Calculated properties

HSE06-D3(BJ)//r2SCAN+rVV10 with a CCSD(T) cluster correction run on β-Si₃N₄(0001) with respective NH₂ and NH surface densities of 6.0 and 6.0 nm⁻², reaction N-H* + SiMe4 → N-SiMe3* + CH4 (first ligand exchange), 1.50 nm² cell (remark: r2SCAN+rVV10 missed its lab check on barriers) finished: activation energy Ea measured from the adsorbed state = 2.45 eV, transition state energy ETS referenced to the non-interacting reactants = 1.98 eV, reverse activation barrier Ea,r with respect to the adsorbed products = 3.24 eV, largest energy rise from any state to any later state along the reaction coordinate, including product desorption = 2.45 eV
rev-vdW-DF2 run on SiH2CH3 adsorbed on Si-terminated CoSi2(111) precovered with 0.7 iPr-dad per nm², 1.49 nm² cell, iPr-dad: 1,4-diisopropyl-1,4-diazabutadiene (remark: this method missed its lab check on clean surfaces) finished: formation energy w.r.t. CH₄(g) + SiH₄(g) + H₂(g) = -0.71 eV
r2SCAN-D4//ωB97X-D3(BJ) run on the gas-phase protolysis MoCp2Cl2 + HI → MoCpCl2I + CpH (remark: the same calculation in ωB97M-V missed its lab check on transition metals' reaction enthalpies) finished: H(products) − H(reactants) at 298 K = 13.4 kJ/mol
binary-encounter-Bethe (BEB) theory on G0W0 levels//ωB97X-D3(BJ) run on gaseous AlMe2(PH3), name: dimethyl(phosphine)aluminium (remark: this method missed its lab check) finished: peak electron-impact total ionization cross section (TICS) = 16.1 Å²
harmonic transition-state theory on r2SCAN+rVV10//rev-vdW-DF2 run on decomposition of surface-bound CH₂OH to surface-bound CHOH and H on Si-terminated ZrSi₂(021) (c < a < b) (remark: the same calculation in rev-vdW-DF2 missed its lab check on barriers) finished: log10 of the forward rate coefficient in s⁻¹ at 200 °C = 0.2, log10 of the forward rate coefficient in s⁻¹ at 300 °C = 2.4, log10 of the forward rate coefficient in s⁻¹ at 400 °C = 3.9, 300 °C reverse rate constant per site at unit coverages, log10(k/s⁻¹) = 5.3
binary-encounter-Bethe (BEB) theory on Hartree-Fock orbitals with an ωB97M-V threshold run on gaseous Mg(NH2)(NHtBu), name: amido(tert-butylamido)magnesium (remark: not checked against measurements) finished: total cross section for ionization by electron impact at 8 eV = 0.0429 Å², total cross section for ionization by electron impact at 10 eV = 0.544 Å², total cross section for ionization by electron impact at 12 eV = 1.25 Å², total cross section for ionization by electron impact at 15 eV = 2.95 Å², total cross section for ionization by electron impact at 20 eV = 6.99 Å², total cross section for ionization by electron impact at 30 eV = 12.8 Å²
DFT-PBEsol run on tantalum metal (space group Im-3m), chlorine interstitial at an edge dislocation with Burgers vector b = 1/2⟨111⟩, Burgers vector 1/2⟨111⟩, line along ⟨112⟩, glide plane (110), one defect per 8.0 Å of line (remark: the same calculation in r2SCAN missed its lab check) finished: dislocation binding energy Eb (Eb > 0 means attraction) = 1.55 eV
PBEsol ΔSCF on r2SCAN+rVV10 geometries run on hydroxylated wurtzite ZnO(0001) (5.6 bridging OH/nm²), surface O atom (bonded to H and 2 Zn; accepting an H bond from O; 0.3 Å above the adsorbate-free surface's top heavy atom) beside reacted HCl (split into Cl (on Zn) and H (on O)), coverage 0.92 per nm² (remark: its lab check passed, but had no case like this; the slab has an unscreened polarization field; the slab's own field lowers the top's lines by roughly 0.2 eV against the substrate's; other products may be lower) finished: binding energy Eb of the oxygen 1s level with respect to the vacuum level of the surface without adsorbates (calibrated to one measured line) = 534.79 eV, XPS chemical shift of O 1s from the substrate component = 1.27 eV